Calculated properties

Calculations on a (001) slab of protactinium chloride PaCl<sub>4</sub> (I4<sub>1</sub>/amd, tetragonal) (13.1 Å thick layer) with DFT-r2SCAN yield an ionization potential (IP) of 5.12 eV.
With EAM (force field), we obtain for intermetallic Au<sub>5</sub>Cu(010) surface (Cmmm, orthorhombic) (12.2 Å thick layer) a specific surface energy of 1.24 J m⁻².
Calculations on intermetallic Pt<sub>2</sub>AuAg<sub>8</sub>(100) surface (C2/m, monoclinic) (14.0 Å thick layer) with DFT-HSE06 (remark: doubtful) yield a density of states N(E) averaged over approximately E<sub>F</sub> ± 0.2 eV of 0.269 states/eV per atom.
Calculations on Mn<sub>Fe</sub> (next to 8 Fe) in iron silicide Fe<sub>5</sub>Si<sub>3</sub> (Im-3m, cubic) (20% Mn doping) with DFT-PBEsol yield a unit cell dimension a of 5.487 Å, a ⟨d<sub>NN</sub>⟩ (dopant site, 8-fold coordination) of 2.376 Å and a per-atom volume change ΔV/V<sub>0</sub> of 0.244 %.